Simulation summary

| Compound | Symmetry | System | Method | Remark | Result |
|---|---|---|---|---|---|
| wurtzite zinc(II) oxide | - | Zn vacancy, charge 0, spin 1, about Cs symmetry, nucleus: O with 4 Zn at 1.95 to 1.99 Å, 3.02 Å from the atom with the most spin, mean of 2 alike | HSE06 hybrid DFT | - | net p spin on the atom (in its PAW sphere) 0.030 electrons |
| the aqueous cleavage of the Si-H bond of Si(OH)2F-H by water | - | 3 further explicit waters, in pure water, associative path | ωB97M-V/C-PCM//B3LYP-D4 | this method missed its lab check | Gibbs energy of the reactant complex relative to the separated reactants (25 °C) 8.8 kJ/mol; Gibbs energy of the first transition state relative to the separated reactants (Si-O forms and 2 H transfers, 25 °C) 75.1 kJ/mol; Gibbs energy of the intermediate relative to the separated reactants (adduct, 25 °C) 66.9 kJ/mol; Gibbs energy of the second transition state relative to the separated reactants (Si-H breaks and H transfer, 25 °C) 89.0 kJ/mol; Gibbs energy of the product complex relative to the separated reactants (25 °C) -72.5 kJ/mol |
| Σ73 (1 1 12)[1-10] symmetric tilt grain boundary in bcc W | - | - | DFT (PBEsol) | the same calculation in r2SCAN missed its lab check; may depend on the cell's size | grain boundary energy 2.061 J/m² |
| gaseous TaCl2(NH2)⁻ | - | doublet, anion of: amidodichlorotantalum | ωB97X-D3(BJ) | a ground state's spin is unsure | Hirshfeld charge on the Ta atom -0.08 e; Hirshfeld charge on each Cl atom -0.33 e; Hirshfeld charge on the amido ligand -0.26 e; Hirshfeld spin population on the Ta atom 0.90; Hirshfeld spin population on each Cl atom 0.02; Hirshfeld spin population on the amido ligand 0.06 |
| gas-phase dissociation WOF4(NHMe2)⁻ → WF4(NHMe2) + O⁻ | - | - | ωB97M-V//ωB97X-D3(BJ) | not checked against measurements | dissociation energy at 0 K 7.41 eV |
| Si(111) with one F on each top Si atom | - | etch step (*Si)3Si• + CF3I(g) → (*Si)3SiI + CF3(g) (the dangling bond taking I from CF3I), cell area 1.15 nm² | r²SCAN+rVV10 | - | length of the new Si-I bond in the product 2.45 Å |
| 4H-SiC(0001), with one H on each top Si atom, after adsorbing 1.0 O per nm² | - | reaction 1/2 O2(g) → O(surface), cell area 0.98 nm² | rev-vdW-DF2//r²SCAN+rVV10 | r2SCAN+rVV10 missed its lab check on metals; on the hexagonally stacked one of this polytype's two terraces | mean reaction energy (from zero up to this coverage) -3.30 eV |
| β-Si₃N₄ (0001), clean surface | - | etch step HF(g) → F (on 1 Si) + H (on 1 N) (HF splitting its H-F bond, starting over Si and N), cell area 1.50 nm² | r²SCAN+rVV10 | not checked against measurements; the surface is metastable, as it has a lower form | reaction energy (from the separated reactants to the product) -3.80 eV; energy of the same dissociation (from the separated reactants to its lowest product found, which may be bonded otherwise than in the equation) -4.25 eV |
| gas-phase dissociative electron attachment e⁻ + SnMe3(CH2Ph) → SnMe3⁻ + CH2Ph | - | - | ωB97M-V//ωB97X-D3(BJ) | not checked against measurements | thermochemical threshold energy at 0 K 0.98 eV |
| Li₂AuGa | F4̄3m | - | r²SCAN + Boltzmann transport | this method missed its lab check | electron mean free path at 295 K, as ρλ over the phonon-limited resistivity 10.5 nm; current-weighted electron mean free path at 295 K 10.9 nm |
| parallel bilayer of SnS2 on H-MoTe2 in AbA AbC stacking | - | stacking sequence read from the bottom up, capital letters denote anions, lattice-matched by strain | r²SCAN+rVV10 | not checked against measurements; rough, as the gap is nearly or fully closed | energy relative to AbA BcA stacking 84.26 meV per unit cell; interlayer spacing between the facing atomic planes 3.964 Å; electrostatic potential step (vacuum above minus below) -20.6 mV |
| a free-standing (110) film of 4 cation layers cut from rutile (P42/mnm) SnO2 | - | at +2% biaxial strain, bare | r²SCAN+rVV10 | not checked against measurements | mean cation Bader charge in cation layer 1 (counted from the surface, mean of both faces) 2.49 e; mean cation Bader charge in cation layer 2 (counted from the surface, mean of both faces) 2.57 e |
| tetragonal SrTiO3 | I4/mcm | vacancy of Ti, charge -1, spin 1/2, about C1 symmetry, nucleus: O with 1 Ti at 1.76 Å and 4 Sr at 2.58 to 2.71 Å, 3.47 Å from the atom with the most spin | HSE06 hybrid DFT | this charge is never the stable one; the state is in doubt; some of the distortion may be the host's own | isotropic ¹⁷O hyperfine coupling a -4.40 MHz; axial ¹⁷O hyperfine coupling b (A∥ = a + 2b) -1.62 MHz; quadrupole coupling eQVzz/h of ¹⁷O 1.84 MHz; field-gradient asymmetry η 0.05; net spin on the atom (in its Voronoi cell) 0.009 electrons; net s spin on the atom (in its PAW sphere) 0.001 electrons |
| gaseous ZrF3⁺ | - | singlet, cation of: zirconium trifluoride | ωB97X-D3(BJ) | - | zero-point energy 0.173 eV |
| gas-phase dissociative ionization e⁻ + GeMeEt → GeMe⁺ + C2H5 + 2 e⁻ | - | - | r²SCAN-D4//ωB97X-D3(BJ) | not checked against measurements | thermochemical threshold energy at 0 K 9.46 eV |
| TiOsGe | Ima2 | r2SCAN structure, axes c < a < b | r2SCAN meta-GGA | - | mean Fermi velocity 2.66 ×10⁵ m/s |